Simulation summary

| Formula | Symmetry | Theory | ΔE_f [eV per atom] |
|---|---|---|---|
| Rb3Li(SeO3)2 | P-3m1 | r2SCAN | -1.55 |